Calculated properties

Formula & Case & Method & Remark & Segregation energy from the same sort of site in bulk Al3Sc (negative if bound) (most stable site) [eV] \\
\hline
Cu substituting for Sc at the Σ11 (113)[1-10] symmetric tilt grain boundary in L12 Al3Sc & solute coverage 0.9 atoms/nm² & RPBE & not checked against measurements & -0.92 \\